Crystal; Space group; Method; Single-crystal elastic constant C44 [GPa]; Poisson's ratio (Hill); vL (polycrystal) [km s⁻¹]; Polycrystalline shear wave velocity [km s⁻¹]; Elastic Debye temperature θD [K]
Al9LaSc2; R-3m, No. 166; PET-OMat-S (machine-learned potential); 40.15; 0.276; 6.350; 3.533; 438.7